| crystal | space group | functional | density [g/cm³] | energy above competing phases [meV/atom] |
|---|---|---|---|---|
| monoclinic Ra$_2$NdBiO$_6$ | C2/m, monoclinic | r2SCAN+rVV10 | 8.75 | -107 |